Computed values

r2SCAN+rVV10 predicts that LaInS2 (P63/mmc) has a rigidity modulus of 18 GPa and a Young's modulus E of 47 GPa. r2SCAN gives NaAlGe (R-3m) a rigidity modulus of 26 GPa and a Young's modulus E of 64 GPa. r2SCAN gives Co2VGe (Fm-3m) a rigidity modulus of 91 GPa and a Young's modulus E of 241 GPa. r2SCAN+rVV10 predicts that HgAl2S4 (I-4) has a rigidity modulus of 23 GPa and a Young's modulus E of 60 GPa. r2SCAN gives V7TiAg7GdO8F32 (P1) a rigidity modulus of 15 GPa and a Young's modulus E of 39 GPa. r2SCAN+rVV10 gives CuBa2Si (R3m) a rigidity modulus of 6 GPa and a Young's modulus E of 16 GPa. r2SCAN+rVV10 predicts that MgLi5NaTe4 (Cmcm) has a rigidity modulus of 14 GPa and a Young's modulus E of 37 GPa. In the lab, MgO (Fm-3m) shows a Young's modulus of 303.4 GPa (ceramic). In the lab, MgO (periclase, Fm-3m) shows a shear modulus of 129.4 GPa (298 K, Voigt-Reuss-Hill average). r2SCAN predicts that MgO (P63/mmc) has a rigidity modulus of 125 GPa and a Young's modulus E of 300 GPa.